Q: What does r²SCAN+rVV10 give for the (001) surface of C2N2 in Pbca (against: Si) (remark: about 0.5 eV more on a face of like energy)?
A: The semilocal ionisation energy is 8.95 eV and the semilocal electron affinity is 4.11 eV.